Calculated properties

detailed balance with unit sticking on optB88-vdW//rev-vdW-DF2 predicts that CH$_{3}$NH$_{2}$ adsorbed on the (010) surface of ScSi with mixed Sc/Si termination (lattice parameters c < a < b) (remark: the same calculation in rev-vdW-DF2 missed its lab check on binding energies; the program warned about an electronic state) has a desorption rate constant at 200 °C, log10(k/s⁻¹) of 3.9, a desorption rate constant at 300 °C, log10(k/s⁻¹) of 6.0 and a desorption rate constant at 400 °C, log10(k/s⁻¹) of 7.4.
optB88-vdW//r2SCAN+rVV10 predicts that the reaction [C6H6N]* + Hf(OiPr)4 → OiPr* + [C6H6N]Hf(OiPr)3 (Hf(OiPr)4 = tetraisopropoxohafnium) at a full inhibitor layer of aniline (bound by aniline → C6H6N* + ½ H2; 5.4 per nm²) on pristine Cu(111) (1.48 nm² cell) (remark: not checked against measurements; a surface atom is drawn up, over an unknown barrier; an inhibitor lifts off the surface, over an unknown barrier; an unconfirmed saddle) has an E$_{TS}$ relative to the separated reactants of 0.51 eV and an energy barrier with respect to the adsorbed state of 1.62 eV.
HSE06 on r2SCAN geometries predicts that a Ga atom (bonded to 4 O; 3.77 Å from the defect) at an O vacancy holding one H (charge -1; as H on metal; the missing O was bonded to 2 Ga and 2 Zn; nearest metals Ga at 1.8 Å, Zn at 2.5 Å, Ga at 2.9 Å, In at 3.3 Å and Zn at 3.5 Å) in low-density non-crystalline InGaZnO$_{4}$ (mass density 5.24 g/cm³) (remark: such values missed their lab check; a learned potential made the glass; it may ionize in a larger cell; metals trap two of the electrons, and in HSE06 such forms are almost never as stable as charge +1; includes a lasting rearrangement of the glass) has a ⁷¹Ga quadrupole coupling constant (C_Q) of -12.5 MHz.
hybrid DFT (HSE06) gives wurtzite Zn$_{0.67}$Mg$_{0.33}$O with 4.17% Ca on the cation sublattice (stress-free, one quasi-random Zn30Mg16Ca2O48 cell) (remark: not checked against measurements) a low-frequency dielectric constant for E ⊥ c, clamped cell of 7.05 and a static k value along c at fixed strain of 8.19.
RPBE gives Mo [Im-3m] (in biaxial tension in (100), equal strains in the plane, free along its normal) an in-plane Cauchy stress (σ$_{1}$ + σ$_{2}$)/2 under 9% biaxial strain of 26.4 GPa and an in-plane Cauchy stress (σ$_{1}$ + σ$_{2}$)/2 under 10% biaxial strain of 23.6 GPa.
DD-RSH-CAM gives Li on Si's site in 4H-SiC [P63mc] (on the 2a site with 4 C neighbours at a mean 1.88 Å) a shortest Li–C bond length, q = -2 of 2.00 Å, a Li displacement from the ideal lattice site, charge state -2 of 0.11 Å, a shortest Li–C bond length, q = -3 of 2.04 Å and a Li displacement from the ideal lattice site, charge state -3 of 0.01 Å.
hybrid DFT (HSE06) gives a Ge vacancy next to B replacing Si in zincblende Si$_{0.5}$Ge$_{0.5}$ [F$\bar{4}$3m] (an ordered alloy, net spin 1 μB at charge 0 and 0 μB at charge -1) (remark: the same atoms are lower as another defect; the spin is unsure; such values missed their lab check) a reorganization energy in charge state 0, from the optimized geometry of charge state -1 of 0.22 eV, a S$_{HR}$ in charge state 0, from the geometry of charge state -1 of 17, a ħω_eff, charge state q = 0, along the 0/-1 configuration coordinate of 13 meV, a reorganization energy in charge state -1, from the optimized geometry of charge state 0 of 0.31 eV, a S$_{HR}$ in charge state -1, from the geometry of charge state 0 of 21 and a ħω_eff, charge state q = -1, along the 0/-1 configuration coordinate of 15 meV.
transition-state theory on ωB97M-V//r2SCAN+rVV10 predicts that the reaction OH* + aniline → NHPh* + H2O on amorphous Ta$_{2}$O$_{5}$ surface with an OH density of 4.7 nm⁻² (1.27 nm² cell, gas at 10 Pa) (remark: r2SCAN+rVV10 missed its lab check on sticking probabilities; one patch of a glass that a learned potential made; the slab has a lower form) has a log10(net TOF / s⁻¹) at 150 °C, without competing reactions of -4.0, a log10(net TOF / s⁻¹) at 250 °C, without competing reactions of -0.9, a log10(net TOF / s⁻¹) at 350 °C, without competing reactions of -0.5 and a log10(net TOF / s⁻¹) at 450 °C, without competing reactions of -0.6.
scalar-relativistic r2SCAN gives an isolated pair of neutral Sc and W atoms (lowest electronic state found, spin-unrestricted) a ⟨S²⟩ value at R = 1.3 Å of 0.75, a ⟨S²⟩ value at R = 1.4 Å of 0.75, a ⟨S²⟩ value at R = 1.5 Å of 0.76, a ⟨S²⟩ value at R = 1.6 Å of 1.77, a ⟨S²⟩ value at R = 1.8 Å of 3.83 and a ⟨S²⟩ value at R = 2 Å of 3.97.
PBE0-D3(BJ)/SMD//B3LYP-D4 gives the aqueous cleavage of the Ge-O bond of Ge(OH)F2-OGe(OH)3 (a cluster model of GeO2) by OH⁻ (3 further explicit waters, etchant at 1 mol/L, associative path) (remark: this method missed its lab check; in ωB97M-V/SMD it lies below a neighboring minimum, so is no barrier from that side) a Gibbs free energy of the first transition state (Ge-O bond formation) relative to the separated reactants at 25 °C of -19.3 kJ/mol, a Gibbs energy ΔG of transition state 2 (transfer of hydrogen) relative to the infinitely separated reactants at 25 °C of -21.1 kJ/mol and a Gibbs energy ΔG of transition state 3 (involving 2 hydrogen transfers) at 25 °C referenced to the reactants at infinite separation of -38.0 kJ/mol.
r2SCAN-D4/SMD//B3LYP-D4 with 12 explicit outer waters predicts that the aqueous equilibrium [Ta(C2H3O2)(OH)4(H2O)] ⇌ [Ta(C2H3O2)(OH)5]⁻ + H⁺ (ligand, in any protonation state: acetate) (remark: the same calculation in ωB97M-V/SMD missed its lab check; the method's mean absolute error on like measurements is 2.6 log units) has a −log K$_{a}$ at 25 °C of 3.3.
r2SCAN+rVV10 predicts that wurtzite-phase AlN ((0001) film at +3% biaxial strain, single domain) (remark: not checked against measurements) has a d33,f (clamped film, out-of-plane) of 7.27 pm/V.